Calculated properties

r2SCAN meta-GGA run on NbPdSi [Pnma] finished: shear modulus μ = 90 GPa, E-modulus = 235 GPa
r2SCAN meta-GGA run on UIrO₆ [R3̄] finished: shear modulus μ = 36 GPa, E-modulus = 78 GPa
r2SCAN meta-GGA run on BeSi(PO₄)₂ [C2] finished: shear modulus μ = 45.3 GPa, E-modulus = 83 GPa
r2SCAN+rVV10 run on K₄CuInTe₄ [I222] finished: shear modulus μ = 7.8 GPa, E-modulus = 20.8 GPa
r2SCAN meta-GGA run on WReNi₂Ir₂ [P2₁/m] finished: shear modulus μ = 145 GPa, E-modulus = 379 GPa
r2SCAN meta-GGA run on Ir₂CuBe₃ [P3̄m1] finished: shear modulus μ = 115 GPa, E-modulus = 296 GPa
r2SCAN meta-GGA run on hexagonal NbB₂ finished: shear modulus μ = 209.9 GPa, E-modulus = 510 GPa; vs experimental value: Young's modulus = 637 GPa (298 K)
r2SCAN meta-GGA run on Pd2Au7In3 [P4/mmm] finished: shear modulus μ = 32 GPa, E-modulus = 88 GPa
r2SCAN+rVV10 run on BaC₂ [C2/c] finished: shear modulus μ = 11 GPa, E-modulus = 31 GPa
r2SCAN meta-GGA run on Sc₃Ni₃AlSi₂ [P6̄2m] finished: shear modulus μ = 76 GPa, E-modulus = 190 GPa
r2SCAN+rVV10 run on Au₃TaSe₄ [P4̄3m] finished: shear modulus μ = 16 GPa, E-modulus = 42 GPa
r2SCAN meta-GGA run on LuMgAu₂ [Fm3̄m] finished: shear modulus μ = 28 GPa, E-modulus = 76 GPa
r2SCAN meta-GGA run on YSn₂ [Cmcm] finished: shear modulus μ = 40 GPa, E-modulus = 100 GPa
r2SCAN+rVV10 run on scheelite ZrGeO₄ finished: shear modulus μ = 100 GPa, E-modulus = 262 GPa
DFT (PBE) run on NaSrYI6 [P-31c] finished: shear modulus μ = 4.6 GPa, E-modulus = 12 GPa
r2SCAN+U+rVV10 run on Cs₂MnCl₆ [Fm3̄m] finished: shear modulus μ = 8 GPa, E-modulus = 21 GPa